Calculated properties

At the PBE+D3(BJ) level, gallium(II) sulfide (space group P6_3/mmc) (starting from the NiAs-type structure) shows a density ρ of 4.736 g/cm3, an average nearest-neighbor distance ⟨dNN⟩ of 2.619 angstrom, a lattice parameter a of 3.574 angstrom, a c-axis lattice parameter of 6.454 angstrom and a min. NN distance for Ga of 2.619 angstrom. Experiment gives GaS (hexagonal (lamellar), P63/mmc) a density of 3.86 g/cm³.
According to PBEsol, NaCu2 (space group Fd-3m) has a density ρ of 5.536 g/cm3, an average nearest-neighbor distance ⟨dNN⟩ of 2.660 angstrom, a lattice parameter a of 7.115 angstrom and a Cu-site bond length averaged over the 6 nearest neighbours of 2.515 angstrom.
According to PBE, AgFeP (space group P-62m) has a density ρ of 7.191 g/cm3, an average nearest-neighbor distance ⟨dNN⟩ of 2.472 angstrom, a lattice parameter a of 6.691 angstrom, a c-axis lattice parameter of 3.479 angstrom and an Ag-site bond length averaged over the 4 nearest neighbours of 2.493 angstrom.
According to PBE+D3(BJ), Al2B2N3Sb (space group Pmm2) has a density ρ of 3.644 g/cm3, an average nearest-neighbor distance ⟨dNN⟩ of 1.719 angstrom, a lattice parameter a of 3.060 angstrom, a lattice parameter b of 6.457 angstrom, a c-axis lattice parameter of 5.520 angstrom and a Sb-site bond length averaged over the 3 nearest neighbours of 2.084 angstrom.
According to PBE, BaMnPBi (space group I4/mmm) has a density ρ of 6.511 g/cm3, an average nearest-neighbor distance ⟨dNN⟩ of 2.890 angstrom, a lattice parameter a of 4.361 angstrom, a c-axis lattice parameter of 23.18 angstrom and a P-site bond length averaged over the 4 nearest neighbours of 2.481 angstrom.
At the PBE level, V5C2N3 (space group R-3m) shows a density ρ of 6.019 g/cm3, an average nearest-neighbor distance ⟨dNN⟩ of 2.058 angstrom, a lattice parameter a of 2.925 angstrom, a c-axis lattice parameter of 35.83 angstrom and a V-site bond length averaged over the 6 nearest neighbours of 2.068 angstrom.
According to PBE+D3(BJ), Hg2PI (space group P3m1) has a density ρ of 7.295 g/cm3, an average nearest-neighbor distance ⟨dNN⟩ of 2.616 angstrom, a lattice parameter a of 4.370 angstrom, a c-axis lattice parameter of 7.695 angstrom and a mean first-shell distance ⟨R⟩ for the Hg site of 2.508 angstrom.
At the PBEsol level, PbB2SiO6 (space group R-3) shows a density ρ of 5.652 g/cm3, an average nearest-neighbor distance ⟨dNN⟩ of 1.538 angstrom, a lattice parameter a of 4.705 angstrom, a c-axis lattice parameter of 16.22 angstrom and a Si-site bond length averaged over the 6 nearest neighbours of 1.789 angstrom.
According to rev-vdW-DF2, zinc iodide (space group R-3m) has a density ρ of 5.499 g/cm3, an average nearest-neighbor distance ⟨dNN⟩ of 2.855 angstrom, a lattice parameter a of 4.055 angstrom, a c-axis lattice parameter of 20.31 angstrom and a Zn-site bond length averaged over the 6 nearest neighbours of 2.855 angstrom. Measurements on it find a density of 4.736 g/cm³ (trigonal R-3m) and a = 4.25 Å (CdCl2 type).
According to PBE, InGa6YN8 (space group P-42m) has a density ρ of 5.842 g/cm3, an average nearest-neighbor distance ⟨dNN⟩ of 2.019 angstrom, a lattice parameter a of 4.707 angstrom, a c-axis lattice parameter of 9.419 angstrom and an Y-site bond length averaged over the 4 nearest neighbours of 2.199 angstrom.
According to PBEsol, La2TiGaS6 (space group Fm-3m) has a density ρ of 4.787 g/cm3, an average nearest-neighbor distance ⟨dNN⟩ of 2.524 angstrom, a lattice parameter a of 9.343 angstrom and a Ga-site bond length averaged over the 6 nearest neighbours of 2.328 angstrom.
According to PBE+D3(BJ), CuBiNF (space group P3m1) has a density ρ of 8.232 g/cm3, an average nearest-neighbor distance ⟨dNN⟩ of 2.058 angstrom, a lattice parameter a of 3.265 angstrom, a c-axis lattice parameter of 6.674 angstrom and a Cu-site bond length averaged over the 3 nearest neighbours of 1.943 angstrom.
At the PBE level, Al3PN4 (space group P3m1) shows a density ρ of 3.191 g/cm3, an average nearest-neighbor distance ⟨dNN⟩ of 1.881 angstrom, a lattice parameter a of 3.246 angstrom, a c-axis lattice parameter of 19.15 angstrom and a mean first-shell distance ⟨R⟩ for the P site of 1.775 angstrom.
According to PBE, CoMn (space group Pm-3m) has a density ρ of 8.144 g/cm3, an average nearest-neighbor distance ⟨dNN⟩ of 2.471 angstrom, a lattice parameter a of 2.853 angstrom and a Mn-site bond length averaged over the 8 nearest neighbours of 2.471 angstrom.
At the PBEsol level, TiGe (space group F-43m) shows a density ρ of 4.186 g/cm3, an average nearest-neighbor distance ⟨dNN⟩ of 2.495 angstrom, a lattice parameter a of 5.761 angstrom and a Ti-site bond length averaged over the 4 nearest neighbours of 2.495 angstrom. Experiment gives TiGe (orthorhombic, Pmm2) a density of 5.86 g/cm³.
According to PBEsol, β-quartz germanium dioxide (space group P6_222) has a density ρ of 3.463 g/cm3 and a lattice parameter a of 5.408 angstrom. Measurements on GeO2 (amorphous) find a density of 3.647 g/cm³.
At the r²SCAN level, InGaNSb (space group Pmm2) shows a density ρ of 6.323 g/cm3, an average nearest-neighbor distance ⟨dNN⟩ of 2.219 angstrom, a lattice parameter a of 3.306 angstrom, a lattice parameter b of 4.221 angstrom, a c-axis lattice parameter of 6.029 angstrom and a N-site bond length averaged over the 4 nearest neighbours of 2.125 angstrom.
According to PBEsol, BaSrSnZrO6 (space group Pmmm) has a density ρ of 6.296 g/cm3, an average nearest-neighbor distance ⟨dNN⟩ of 2.224 angstrom, a lattice parameter a of 4.140 angstrom, a lattice parameter b of 5.808 angstrom, a c-axis lattice parameter of 5.823 angstrom and a Sn-site bond length averaged over the 6 nearest neighbours of 2.054 angstrom.
At the PBE level, BaPbCu2O4 (space group Amm2) shows a density ρ of 6.846 g/cm3, an average nearest-neighbor distance ⟨dNN⟩ of 2.085 angstrom, a lattice parameter a of 4.040 angstrom, a lattice parameter b of 3.868 angstrom, a c-axis lattice parameter of 16.62 angstrom and a Pb-site bond length averaged over the 7 nearest neighbours of 2.735 angstrom.
According to PBE+D3(BJ), Sn3S2Se4 (space group C2/m) has a density ρ of 5.514 g/cm3, an average nearest-neighbor distance ⟨dNN⟩ of 2.651 angstrom, a lattice parameter a of 13.58 angstrom, a lattice parameter b of 3.787 angstrom, a c-axis lattice parameter of 8.876 angstrom and a conventional-cell β of 103.7 deg.
According to rev-vdW-DF2, CdHfCl6 (space group R-3m) has a density ρ of 3.035 g/cm3, an average nearest-neighbor distance ⟨dNN⟩ of 2.486 angstrom, a c-axis lattice parameter of 6.552 angstrom and a Hf-site bond length averaged over the 6 nearest neighbours of 2.460 angstrom.
According to LDA, fluorite TiO2 (space group Fm-3m) has a density ρ of 4.972 g/cm3, an average nearest-neighbor distance ⟨dNN⟩ of 2.054 angstrom, a lattice parameter a of 4.743 angstrom and a Ti-site bond length averaged over the 8 nearest neighbours of 2.054 angstrom. As measured, TiO2 (tetragonal) has a density of 4.26 g/cm³ (colourless tetragonal form).
According to PBEsol, Pb2SnTiO6 (space group R3m) has a density ρ of 8.670 g/cm3, an average nearest-neighbor distance ⟨dNN⟩ of 2.070 angstrom, a lattice parameter a of 5.667 angstrom, a c-axis lattice parameter of 13.99 angstrom and a min. NN distance for Pb of 2.458 angstrom.
According to PBE, TaW (space group R-3m) has a density ρ of 17.80 g/cm3, an average nearest-neighbor distance ⟨dNN⟩ of 2.798 angstrom, a lattice parameter a of 9.180 angstrom and a c-axis lattice parameter of 5.596 angstrom.
At the PBEsol level, rutile-type osmium dioxide shows a density ρ of 11.56 g/cm3, an average nearest-neighbor distance ⟨dNN⟩ of 1.953 angstrom, a lattice parameter a of 4.471 angstrom, a c-axis lattice parameter of 3.193 angstrom and an Os-site bond length averaged over the 6 nearest neighbours of 1.986 angstrom. As measured, it has a density of 11.4 g/cm³ (tetragonal, 298 K) and a = 4.51, c = 3.19 Å (tetragonal).
According to PBEsol, tungsten mononitride (space group P6_3mc) has a density ρ of 14.23 g/cm3, an average nearest-neighbor distance ⟨dNN⟩ of 1.986 angstrom, a lattice parameter a of 2.885 angstrom, a c-axis lattice parameter of 6.405 angstrom and a min. NN distance for W of 1.986 angstrom. Experimentally, WN (phase not stated) has a density of 15940 kg/m³.
At the PBE level, Zr2CN (space group Pmmm) shows a density ρ of 6.857 g/cm3, an average nearest-neighbor distance ⟨dNN⟩ of 2.296 angstrom, a lattice parameter a of 3.292 angstrom, a lattice parameter b of 6.591 angstrom, a c-axis lattice parameter of 9.306 angstrom and a Zr-site bond length averaged over the 6 nearest neighbours of 2.329 angstrom.
According to rev-vdW-DF2, Nb2PtS2Se4 (space group P3m1) has a density ρ of 6.721 g/cm3, an average nearest-neighbor distance ⟨dNN⟩ of 2.529 angstrom, a lattice parameter a of 3.514 angstrom, a c-axis lattice parameter of 17.58 angstrom and a Nb-site bond length averaged over the 6 nearest neighbours of 2.591 angstrom.
According to PBEsol, NbMoN2 (space group Pmm2) has a density ρ of 8.775 g/cm3, an average nearest-neighbor distance ⟨dNN⟩ of 2.188 angstrom, a lattice parameter a of 2.836 angstrom, a lattice parameter b of 2.890 angstrom, a c-axis lattice parameter of 5.009 angstrom and a Nb-site bond length averaged over the 6 nearest neighbours of 2.194 angstrom.
According to r²SCAN, tin (space group P6_3/mmc) has a density ρ of 5.578 g/cm3, an average nearest-neighbor distance ⟨dNN⟩ of 2.838 angstrom, a lattice parameter a of 4.634 angstrom, a c-axis lattice parameter of 15.20 angstrom and a Sn-site bond length averaged over the 4 nearest neighbours of 2.842 angstrom. Experiment gives Sn (body-centred tetragonal, I41/amd) a density of 7.28 g/cm³.
According to PBE, CdBe4SSe4 (space group Imm2) has a density ρ of 4.383 g/cm3, an average nearest-neighbor distance ⟨dNN⟩ of 2.232 angstrom, a lattice parameter a of 3.738 angstrom, a lattice parameter b of 18.75 angstrom, a c-axis lattice parameter of 5.367 angstrom and a Be-site bond length averaged over the 4 nearest neighbours of 2.248 angstrom.
At the PBEsol level, LiNbO3-type iron(II) titanate shows a density ρ of 5.040 g/cm3, an average nearest-neighbor distance ⟨dNN⟩ of 1.926 angstrom, a lattice parameter a of 5.016 angstrom, a c-axis lattice parameter of 13.76 angstrom and a Fe-site bond length averaged over the 6 nearest neighbours of 2.048 angstrom. Experiment gives it a density of 4.9 g/cm³ (wangdaodeite (LiNbO3 type)) and a = 5.124, c = 13.733 Å (LiNbO3-type, natural grains in shocked meteorite, electron diffraction).